DFT results

An O atom (bonded to 2 In and 2 Zn; 2.51 Å from the defect) at an O vacancy holding one H (charge +1; as H on metal; the missing O was bonded to 3 In and 1 Zn; nearest metals Zn at 1.8 Å, In at 2.1 Å, In at 2.3 Å, In at 2.6 Å and In at 3.4 Å) in amorphous In-Zn-O with In:Zn = 2:1 was studied in DFT (r2SCAN) (remark: such values missed their lab check; a learned potential made the glass), where its ¹⁷O quadrupolar coupling constant C_Q equals 3.32 MHz and its η (EFG) equals 0.58. (Sr, H) co-doped anatase TiO2 (1 Sr_Ti + 2 H_i in 16 f.u.) (lowest arrangement found, stress-free, space group C2, the ideal anatase cell's axes a ≤ b) was studied in DFT (LDA) (remark: not checked against measurements), where its cell parameter a equals 3.726 Å, its b equals 3.726 Å, its c-axis lattice constant equals 10.007 Å, its volume per formula unit equals 34.73 Å^3 and its max(abs(α − 90°), abs(β − 90°), abs(γ − 90°)) equals 0.3 deg. trisilylamine adsorbed on amorphous Al2O3 with 7.2 OH per nm² (coverage 0.90 per nm², intact) was studied in rev-vdW-DF2//r²SCAN+rVV10 (remark: not checked against measurements; one small patch, and a learned potential made the glass; the surface is metastable, as it has a lower form), where its adsorption energy, negative when adsorption is favourable equals -0.71 eV. cyclo[C(CH2CH3)CH2CH2CH2CH2CH]* → cyclo[C(CH2CH3)CH2CH2CH2CHCH]* + H* on Ru(10-11) was studied in harmonic transition-state theory on RPBE//rev-vdW-DF2 (remark: the reactant is unbound in this method, so this means little), where its 200 °C forward rate constant, log10(k/s⁻¹) equals 11.0, its 300 °C forward rate constant, log10(k/s⁻¹) equals 11.4 and its 400 °C forward rate constant, log10(k/s⁻¹) equals 11.6. Within HSE06 on r²SCAN+rVV10 geometries, BiScO3 crystallizing in the ilmenite structure type (stress-free) (remark: not checked against measurements; the ilmenite-type cell's phonons weren't tested) is found to have a total energy with respect to the perovskite phase of 141.6 meV per formula unit. Y-for-Zr substitution at the (100)-plane 180° ferroelectric domain wall in o-phase (Pca2_1) ZrO2 (with the tetragonal pattern reversed and the polar layers in register, charge -1, defect at (0, 0, 0) of the non-polar parent's cell, one defect per 51 Å² of wall) was studied in r²SCAN+rVV10 (remark: not checked against measurements; uncorrected for its images' field, which can attract the wall), where its E_bind (defect–wall, positive when attractive) equals 0.096 eV and its absolute difference in defect energy between the two domains equals 0.001 eV. gaseous Zr(NMe2)4 (name: tetrakis(dimethylamido)zirconium (TDMAZ)) was studied in ωB97M-V//ωB97X-D3(BJ) (remark: not checked against measurements), where its vertical IE equals 7.52 eV and its ionization energy (adiabatic) equals 6.79 eV. the gas-phase protolysis Rh(acac)(cod) + N2H4 → Rh(NH2NH)(cod) + Hacac (Hacac: acetylacetone (enol), acac: acetylacetonate, cod: 1,5-cyclooctadiene) was studied in transition-state theory with Eckart tunneling on ωB97M-V//ωB97X-D3(BJ) (remark: this method missed its lab check on rates), where its base-10 logarithm of the high-pressure-limit probability of reaction per collision at 100 °C equals -15.3, its base-10 logarithm of the high-pressure-limit probability of reaction per collision at 200 °C equals -13.3, its base-10 logarithm of the high-pressure-limit probability of reaction per collision at 300 °C equals -11.9 and its base-10 logarithm of the high-pressure-limit probability of reaction per collision at 400 °C equals -10.9. Within DFT (r2SCAN), Si (Fd-3m) (in tension along [221], other stresses relaxed) is found to have a spacing of the Si-Si neighbours stretched most by the load at 0% strain in tension of 2.356 Å, a spacing of the Si-Si neighbours stretched most by the load at 1% strain in tension of 2.369 Å, a spacing of the Si-Si neighbours stretched most by the load at 2.5% strain in tension of 2.389 Å, a spacing of the Si-Si neighbours stretched most by the load at 5% strain in tension of 2.426 Å, a spacing of the Si-Si neighbours stretched most by the load at 7.5% strain in tension of 2.466 Å and a spacing of the Si-Si neighbours stretched most by the load at 10% strain in tension of 2.510 Å. the transition state in the aqueous cleavage of the Si-H bond of Si(SiH3)3-H (a cluster model of silicon) by HF with H3O⁺ (3 further explicit waters, etchant at 1 mol/L, its parts already together, direct path with no adduct; at this point: Si-F forms, Si-H breaks and 3 H transfers) was studied in B3LYP-D4/C-PCM, where its Si–H distance to the leaving group equals 1.744 Å, its absolute value of the imaginary frequency equals 1001 cm⁻¹, its internuclear distance of the nascent Si–F bond equals 1.840 Å and its attack angle relative to the bond to the leaving group equals 180 deg. Within r²SCAN+rVV10, the reaction HfBr* + F* + HBr(g) → HfBr2* + HF(g) at a top Hf atom (originally bonded to 5 F and 1 O) on am-HfO2 with 6.7 F per nm² of surface (1.19 nm² cell) (remark: not checked against measurements; a state may be metastable; one patch of a glass that a learned potential made; the surface is metastable, as it has a lower form) is found to have a reaction energy of the ligand uptake step of 0.28 eV. Within harmonic transition-state theory on rev-vdW-DF2, the reaction AlH(acac)* → Al(acac)* + H* on Al/Rh-terminated RhAl(110) (acac: acetylacetonate) (remark: this method missed its lab check on barriers; an earlier saddle may be higher) is found to have a 200 °C forward rate constant, log10(k/s⁻¹) of 13.0, a 300 °C forward rate constant, log10(k/s⁻¹) of 13.1, a 400 °C forward rate constant, log10(k/s⁻¹) of 13.1 and a lg(k_rev/s⁻¹) at 300 °C, site-normalised, unit coverages of 12.5. Within rev-vdW-DF2, Al_3 on single-layer WS2 (lowest form found, unreacted with the surface) (remark: the same calculation in r2SCAN+rVV10 missed its lab check; the program warned about an electronic state) is found to have an average adatom–adatom binding energy per atom of the cluster, isolated-adatom reference (positive = attractive) of 0.51 eV, an energy required to detach a single atom from the cluster onto the bare surface as an isolated adatom of 1.01 eV, an E_f/atom, referenced to the bulk metal of 1.66 eV and an E_b = (E_slab + n E_atom − E_cluster/slab)/n of 1.69 eV. A Ga atom (bonded to 4 O; 3.28 Å from the defect) at interstitial H (charge -1; as H on metal; nearest metals Ga at 1.6 Å, In at 2.1 Å, Ga at 2.9 Å, Ga at 3.3 Å and Ga at 3.7 Å) in a-InGaZnO (In:Ga:Zn = 2:1:1) was studied in LAK on r²SCAN geometries (remark: such values missed their lab check; a learned potential made the glass; usually not the lowest form at this charge; includes a lasting rearrangement of the glass), where its C_Q (e²qQ/h) of ⁷¹Ga equals 4.9 MHz. Within r²SCAN+rVV10, a substrate-free ZrO2 film 2 cation layers thick, cut parallel to the (001) plane of the monoclinic P21/c crystal (with 2 × (O replaced by 2 F) on each face per 27 Å² cell) (remark: not checked against measurements; the k-mesh can miss a band edge) is found to have an E_ea relative to the bulk conduction-band edge (mean of both sides) of 5.57 eV. Within r²SCAN+rVV10, a (0001) slab in vacuum with 6 cation layers cleaved from bulk wurtzite AlN (space group P6_3mc) (2×2 cell, with 1 × (N³⁻ added on the positive face and N³⁻ taken off on the negative face) per 33 Å² cell) (remark: not checked against measurements) is found to have a surface stress f along the 6.20 Å cell axis (f > 0 for tension) of -0.75 N/m, a transverse surface stress (90° to the 6.20 Å cell axis, tensile > 0) of -0.75 N/m and an absolute value of the shear surface stress τ_xy with x parallel to the 6.20 Å lattice vector of 0.00 N/m. Within LDA on r²SCAN+rVV10 geometries, a shorted capacitor of polar (Pca21) Hf0.5Zr0.5O2 (001) between Mo(110) electrodes (8 cation planes thick, ordered alloy, bcc Mo strained to fit the film, abrupt single-domain model, polarization counted from cubic fluorite, with Al in place of all the outermost cations and 1/2 O removed for each outermost cation at its top interface, polarized away from the top interface) (remark: the same calculation in HSE06 missed its lab check) is found to have an electron SBH at the interface on the tail side of the polarization vector of 2.33 eV, an electron barrier Φ_e at the interface with positive bound polarization charge of 1.17 eV, a p-type Schottky barrier with polarisation pointing away from the interface of 1.66 eV and a hole Schottky barrier height with polarization pointing toward the interface of 2.81 eV. Within r²SCAN with HSE06 band edges, a Mo interstitial defect (Mo_i) in B20 RuSi (remark: a lower state may be missing; a further charge may be stable; a charge may not be stable; this method missed its lab check) is found to have a highest stable defect charge state of 3 e. the bimolecular gas-phase exchange MoOF4 + Si2H6 → MoH(O)F3 + SiH3SiH2F was studied in CCSD(T)//ωB97X-D3(BJ) (remark: not checked against measurements), where its reaction enthalpy ΔH_r (298 K) equals -9.4 kJ/mol. tin-doped β-Ga2O3 (C2/m) at a doping level of 6.3×10²⁰ cm⁻³ (1.67% of the gallium sites) (periodic array of neutral dopants, site beside 6 O, at the undoped r2SCAN lattice, site symmetry m, no spin-orbit coupling) was studied in DFT (r2SCAN) (remark: not checked against measurements), where its number of free electrons per dopant atom equals 1. Within DFT (r2SCAN), B on Si's site next to interstitial H in beta-Si3N4 (P63/m) (net spin 1 μB at charge -1 and 0 μB at charge -2, in a metastable form at charge -1) (remark: it has rearranged away from the named sites; one charge is never the lowest (negative U); the pair isn't bound at some charges; such values missed their lab check) is found to have a relaxation energy in charge state -1, from the equilibrium geometry of charge state -2 of 0.66 eV, a Huang–Rhys factor in charge state -1, starting from the geometry of charge state -2 of 8.0, an effective phonon frequency ħΩ for charge state -1 in the -1/-2 configuration coordinate diagram of 70 meV, a relaxation energy in charge state -2, from the equilibrium geometry of charge state -1 of 0.88 eV, a Huang–Rhys factor in charge state -2, starting from the geometry of charge state -1 of 10 and an effective phonon frequency ħΩ for charge state -2 in the -1/-2 configuration coordinate diagram of 80 meV. Nb- and N-doped o-Hf0.5Zr0.5O2 (Pca2₁), Nb on 12.5% of cation sites and N on 6.25% of anion sites (stress-free, one quasi-random Hf14Zr14Nb4O60N4 cell, uniform polarization reversal through the tetragonal structure) was studied in HSE06 on r²SCAN+rVV10 geometries (remark: not checked against measurements; the tetragonal structure is distorted), where its polarization switching barrier equals 50.6 meV per formula unit. the reaction Co(CO)2(NO)* → Co(CO)(NO)* + CO* on Co(0001) was studied in rev-vdW-DF2 (remark: this method missed its lab check), where its reaction barrier measured from the adsorbed reactant equals 0.28 eV. Within CCSD(T)//ωB97X-D3(BJ), gaseous SF5Cl (name: chloropentafluorosulfur) is found to have an ionization energy (adiabatic) of 11.91 eV and an EA_adiab of 2.41 eV. the electron-induced dipolar dissociation of gaseous IrHF into H⁻ and IrF⁺ was studied in ωB97M-V//ωB97X-D3(BJ) (remark: not checked against measurements; a ground state's spin is unsure), where its 0 K thermochemical threshold energy equals 11.42 eV. A surface Ir atom (bonded to 9 Ir, and to S of the adsorbate; 1.1 Å below the adsorbate-free surface's top heavy atom) beside intact adsorbed MeSH on Ir(111) slab with a p(2×2) array of O adatoms in threefold fcc positions (¼ monolayer) (coverage 0.98 per nm²) was studied in r²SCAN on r²SCAN+rVV10 geometries, where its ground-state q_Bader(Ir) equals 0.00 e and its QTAIM charge of Ir in the presence of the core hole, including the hole's charge equals -0.15 e. Within DD-PBE0, H at an interstitial site in amorphous In-Ga-Zn oxide (In:Ga:Zn = 3:1:2 at. ratio) (remark: a learned potential made the glass; not checked against measurements) is found to have a σ_sites of the minimum single-hop proton hopping barrier to another O, q = +1 of 0.22 eV. A Gd atom occupying a Ga lattice site (Gd_Ga) in wurtzite GaN (P6_3mc) (neutral, 1e20 defects/cm³) was studied in HSE06 (partly with r²SCAN force constants) + T-matrix and Boltzmann transport (remark: the same calculation in r2SCAN missed its lab check; from a small supercell, whose images affect the defect strongly), where its lattice thermal conductivity perpendicular to the c axis at room temperature equals 100 W m⁻¹ K⁻¹ and its lattice contribution to the thermal conductivity in the c direction at room temperature equals 94.7 W m⁻¹ K⁻¹. Within r²SCAN+rVV10, the reaction [C4H9S]* + InMe3 → Me* + [C4H9S]InMe2* (InMe3 = trimethylindium) at a full inhibitor layer of butanethiol (bound by BuSH → C4H9S* + ½ H2; 5.9 per nm²), less one molecule per cell, on bare molybdenum(110) (1.54 nm² cell) (remark: not checked against measurements; other bonds change too) is found to have a ΔE_rxn (separated reactants → adsorbed products) of -0.73 eV. Within r²SCAN+rVV10, the etch step (*O)3Si(SH) + HF(g) → (*O)2SiF(SH) + *OH (HF breaking the Si-O back bond) on α-cristobalite SiO2 cut along the (101) plane and hydroxylated to 4.9 Q³ Si–OH groups per nm² (1.63 nm² cell) is found to have an interatomic distance between the newly bonded Si and F atoms in the product of 1.60 Å and an interatomic distance between the newly bonded O and H atoms in the product of 0.96 Å. A Ga atom (bonded to 4 O; 3.18 Å from the defect) at interstitial H (charge -1; as a hydroxyl; nearest metals Ga at 2.4 Å, Zn at 2.6 Å, In at 2.8 Å, In at 2.9 Å and Ga at 3.2 Å) in amorphous In-Ga-Zn oxide (In:Ga:Zn = 1:4:1) was studied in LAK on r²SCAN geometries (remark: such values missed their lab check; a learned potential made the glass; metals trap two of the electrons, and in HSE06 such forms are almost never as stable as charge +1; the sign means little, as η is near 1), where its C_Q (e²qQ/h) of ⁷¹Ga equals 12.3 MHz. Within DFT (r2SCAN), an O atom (of a hydroxyl; neighbours In at 2.24 Å (which has 5 O), In at 2.29 Å (6 O), In at 2.34 Å (6 O); H at 0.974 Å; 0.97 Å from the defect) at interstitial H (charge +1; as a hydroxyl; nearest metals In at 2.6 Å, In at 2.7 Å, In at 2.8 Å, Ga at 3.0 Å and In at 3.2 Å) in a-InGaZnO (In:Ga:Zn = 10:1:1) (remark: such values missed their lab check; a learned potential made the glass) is found to have a ¹⁷O quadrupolar coupling constant C_Q of -5.97 MHz and a η (EFG) of 0.47.